First-principles data

* AsP (space group R-3m), at 600 K: r2SCAN+rVV10 median speed (heat carriers along the best direction) 2.2 km/s, median lifetime (heat carriers along the best direction) 7.6 ps
* SrPdTeO6 (space group P312), at 300 K: r2SCAN median speed (heat carriers along the best direction) 2.2 km/s, median lifetime (heat carriers along the best direction) 13 ps
* Cs4 O10 Pa3 (space group I4/mmm), at T = 300 K: r2SCAN median speed (heat carriers along the worst direction) 1.2 km/s, median lifetime (heat carriers along the worst direction) 30 ps
* Ga1 Si1 Te3 (space group P-31m), at T = 300 K: r2SCAN+rVV10 median speed (heat carriers along the best direction) 1.7 km/s, median lifetime (heat carriers along the best direction) 6.7 ps
* W3MoS8 (space group P-6m2), at 600 K: r2SCAN+rVV10 median speed (heat carriers along the best direction) 2.6 km/s, median lifetime (heat carriers along the best direction) 38 ps
* NdP5 (space group P21/m), at 600 K: r2SCAN median speed (heat carriers along the worst direction) 1.7 km/s, median lifetime (heat carriers along the worst direction) 8.9 ps
* Cs1 Pt2 Se3 (space group R-3m), at T = 600 K: r2SCAN+rVV10 median speed (heat carriers along the worst direction) 0.93 km/s, median lifetime (heat carriers along the worst direction) 20 ps
* O5 V2 (space group Pnma), at T = 300 K: r2SCAN+rVV10 median speed (heat carriers along the best direction) 2.4 km/s, median lifetime (heat carriers along the best direction) 2.6 ps
* SmOCl (space group P4/nmm), at 300 K: r2SCAN median speed (heat carriers along the worst direction) 1.5 km/s, median lifetime (heat carriers along the worst direction) 9.5 ps
* Mn1 Ni2 O8 Pt1 (space group P2/m), at T = 600 K: r2SCAN+U median speed (heat carriers along the best direction) 2.7 km/s, median lifetime (heat carriers along the best direction) 4.6 ps
* monoclinic GeAs (space group C2/m), at T = 600 K: r2SCAN+rVV10 median speed (heat carriers along the best direction) 1.9 km/s, median lifetime (heat carriers along the best direction) 16 ps
* Hf1 O4 Sn1 (space group I-4m2), at T = 600 K: r2SCAN median speed (heat carriers along the best direction) 2.3 km/s, median lifetime (heat carriers along the best direction) 6.2 ps